Calculated properties

Task: estimate the PBE result for the (110) surface of AlTaO4 (I41md) (4.6 Å film).
Answer: ionization energy 8.01 eV

Task: estimate the LDA result for a (1 1 0)-oriented surface of tetragonal MoNi4 (I4/m) (4.1 Å thin film).
Answer: γ_surf 3.40 J m⁻²

Q: What does PET-OMat-S+D3(BJ) (machine-learned potential) give for triclinic Al3InGa2As6 (P1)?
A: The formation energy from the elements is -0.32 eV atom⁻¹.

Task: estimate the LDA result for an As atom occupying a Ge lattice site (As_{Ge}) (next to 4 Pd and 5 Pt) in monoclinic PdPtGe (Cm) (1/9 substitution).
Answer: density of electronic states g(E) within roughly 0.4 eV on either side of the Fermi level 0.181 states/eV per atom

Task: estimate the PBEsol result for a neutral vacant Se site (Va_{Se}) (site 3 of 4) in a sheet of BiSb3Se4Te2 (20-atom simulation cell).
Answer: ionization energy 5.06 eV

Task: estimate the TPSS result for rhombohedral SnGe3 (R3m).
Answer: density of electronic states g(E) within roughly 0.4 eV on either side of the Fermi level 0.074 states/eV per atom

In the lab, NbN (phase not stated) shows a work function of 3.92 eV.
Task: estimate the PBEsol result for a (11-20)-oriented surface of WC-type niobium nitride (P-6m2) (8.8 Å thin film).
Answer: workfunction 4.12 eV

Q: What does RPBE give for a (10-10)-oriented surface of wurtzite aluminum nitride (P6_3mc) (8.1 Å thin film) (remark: doubtful: it includes the strain energy of another functional's geometry)?
A: The γ_surf is 2.01 J m⁻².

In the lab, SiO2 (amorphous) shows a mean surface energy of 0.259 J/m² (296 K, heat of solution).
Task: estimate the SevenNet-l3i5 (machine-learned potential) result for a (0 0 1)-oriented surface of alpha-cristobalite silica (P4_12_12) (5.2 Å thin film).
Answer: γ_surf 1.92 J m⁻²

Q: What does LDA give for a sheet of Hf2TiSnS8 (Pm) (2 layers) (remark: doubtful)?
A: The ionization energy is 6.53 eV.

Q: What does WC give for cubic potassium hexachlorotungstate(IV) (K2WCl6) (Fm-3m) (remark: doubtful)?
A: The density of electronic states g(E) within roughly 0.4 eV on either side of the Fermi level is 0.749 states/eV per atom.

Task: estimate the r2SCAN+SOC result for a free-standing 2D crystal of monoclinic TaSnS2Se2 (Pm) (1-layer slab) (remark: doubtful).
Answer: workfunction 5.41 eV